HfGa2 [P6/mmm]
functional: HSE
formation enthalpy: -0.38 eV atom⁻¹

InGaB2N4 [I-42m]
functional: GGA-PBEsol
bulk elastic modulus: 239 GPa

LaAl2LuO6 [P3m1]
functional: r²SCAN
density ρ: 6.063 g/cm^3
average nearest-neighbor distance ⟨dNN⟩: 1.973 Å
cell parameter a: 3.354 Å
length of lattice vector c: 13.04 Å
average distance from the Al site to its first coordination shell: 2.209 Å

ordered In0.5Ga0.5 [P-6m2]
functional: GGA-PBEsol
bulk resistivity × MFP, basal plane: 7.058 10⁻¹⁶ Ω m²
ρ0 × λ (∥ c): 6.061 10⁻¹⁶ Ω m²

ordered SiSe1.5S0.5 [C2]
functional: PBEsol+D3(BJ)
remark: doubtful
reciprocal of the direction-averaged inverse hole effective mass: 0.809 m₀

BaPdP [P63/mmc]
functional: DFT-LDA
remark: doubtful
electronic DOS in a window of about ±0.2 eV centered on the Fermi energy: 0.625 states/eV per atom

TlNbO3 [P4mm]
functional: r²SCAN
theoretical energy band gap: 1.89 eV

MgBeGe2P4 [I-4]
functional: DFT-LDA
cell volume per atom: 19.3 Å³/atom

Ti6GeSi2 [P-62m]
functional: r²SCAN
room-temperature resistivity: 40.7 μΩ-cm

Al3GaS6 [P1]
functional: r²SCAN+D3(BJ)-ATM
reciprocal of the direction-averaged inverse hole effective mass: 1.537 m₀

beta-Li3Sb, shear strain of +1.2% between the [110] and [001] directions
functional: optPBE-vdW
lowest zone-centre optic mode frequency (negative when imaginary): 157.4 1/cm

KLiTlTaSe4 [I222]
functional: TM
remark: doubtful
electron effective mass m*: 0.89 m₀

ordered BaSn0.5Ge0.5 [Amm2], +1.5% equibiaxial strain in (001)
functional: HSEsol
cell volume per atom: 35.8 Å³/atom

Sn2HfS2Se4 [P3m1]
functional: DFT-LDA
theoretical smallest direct gap: 0.833 eV

alpha-WP2, -3% equibiaxial strain in (100)
functional: r²SCAN
electronic DOS in a window of about ±0.2 eV centered on the Fermi energy: 0.273 states/eV per atom
energy relative to the unstrained structure: 35.87 meV per atom
mean in-plane stress (negative in compression): -13.57 GPa

Hf2SnS4Se2 [Cm]
functional: DFT-LDA
energy relative to the composition-weighted average of Sn3S4Se2 and Hf3S4Se2 in their Cm forms: 51.94 meV per atom